Formula & Space group & System & Theory & Result \\
\hline
Cr$_3$NbV$_2$N$_6$ & P3m1 & - & PET-OMat-S (machine-learned potential) & G$_{Hill}$ 110.6 GPa; Young's modulus (Voigt–Reuss–Hill average) 291.6 GPa; second-order elastic constant C$_{11}$ 426.8 GPa; second-order elastic constant C$_{12}$ 189.7 GPa; second-order elastic constant C$_{13}$ 211.4 GPa; second-order elastic constant C$_{33}$ 341.1 GPa \\
In$_3$AuAl$_3$Ge$_2$ & P$\bar{6}$2m & under biaxial strain of +1.2% in the (10$\bar{1}$0) plane & MACE-MPA-0 (machine-learned potential) & energy difference ΔE with respect to the unstrained lattice 0.906 meV/atom; mean in-plane stress (negative in compression) 0.581 GPa \\
Ba$_2$CdS$_3$ & Pnma & +3.6% [100]/[001] shear strain & GLLB-SC & calculated E$_g$ 3.8 eV \\
In$_8$P$_7$As & Fmm2 & - & r2SCAN meta-GGA & V/N 26 A^3/atom \\
HfGe$_2$SiO$_8$ & Cmmm & - & r2SCAN meta-GGA & effective mass of electrons 0.36 mₑ \\
PtCuAl & Imma & under 10 GPa pressure & r2SCAN meta-GGA & a-axis lattice constant 4.647 angstrom; b-axis lattice constant 5.082 angstrom; c 6.477 angstrom; calculated density 12.40 g/cm³; mean nearest-neighbour distance 2.457 angstrom; shortest bond length from Pt to its first coordination sphere 2.684 angstrom \\
CsMg$_2$Sn$_2$As$_3$ & Pmmm & - & HSE06 hybrid DFT & DOS near E$_F$ (about ±0.2 eV) 0.112 states/eV per atom \\
Tb2O3 & P-3m1 & - & r2SCAN meta-GGA & maximum site-projected spin moment 5.837 μB \\